Computed values

When CaCdBr₄ in C2/m (on the lattice of CaCdCl4) is calculated with PBEsol+D3, the theoretical band gap is 3.2 eV.
We ran HSEsol on an isolated sheet of WMoO₆ and found that its theoretical smallest direct gap is 3.352 eV.
We ran GFN1-xTB (tight binding) on HfSi4C3Ge2 in I-4m2 (remark: doubtful: it relaxed to a cell whose proportions differ from the given one's by over 8%) and found that its volume is 16 Å³ per atom.
We ran DFT (PBE) on Ca₄Co₃BC₄ in C2/m and found that its largest spin moment on one atom is 1.080 μB.
When SrVO3 in Pm-3m (on the lattice of SrMoO3) is calculated with RPBE, the magnetic moment is 0.2 μB per atom.
When HfZrSe₄ in Pc is calculated with DFT (PBEsol), the theoretical band gap is 0.6 eV.
When Ta5Nb5N12 in P321 is calculated with hybrid DFT (HSE06), the theoretical band gap is 0.0 eV.
We ran MACE-MPA-0 (machine-learned potential) on Se (selenium) in Pm3̄m (+3.6% biaxial strain in the (001) plane) and found that its energy relative to the unstrained cell is 19.13 meV/atom and its mean in-plane stress, positive in tension is 3.712 GPa.
We ran HSE06@PBE on 4H-silicon carbide (+4.5% biaxial strain in the (0001) plane, other dimensions held) and found that its theoretical band gap is 2.8 eV. As measured, unstrained SiC (4H, P63mc) has a band gap of 3.26 eV (below 5 K).
When Pd (palladium) is calculated with DFT (PBEsol), the elastic constant C44 is 79.06 GPa, the Poisson's ratio (Hill average) is 0.378, the longitudinal speed of sound in a polycrystal is 4.787 km/s, the transverse speed of sound in a polycrystal is 2.120 km/s and the elastic Debye temperature is 291.6 K. Experiment gives it a C44 of 71.7 GPa (fcc, 298 K), a Poisson's ratio of 0.39 (fcc), a longitudinal speed of sound of 4540 m/s, or 4.54 km/s (fcc, 293 K), a transverse speed of sound of 1.958 km/s (298 K, quasi-isotropic) and a Debye temperature of 275 K.
We ran TPSS on HfMoTi₂O₈ in C222 (remark: doubtful: it includes the strain energy of another functional's geometry) and found that its formation energy is -2.8 eV per atom.
We ran MACE-MPA-0 (machine-learned potential) on antiferrodistortive europium titanate (+2.4% biaxial strain in the (001) plane, other dimensions held) and found that its energy relative to the unstrained cell is 15.68 meV/atom and its mean in-plane stress, positive in tension is 8.120 GPa.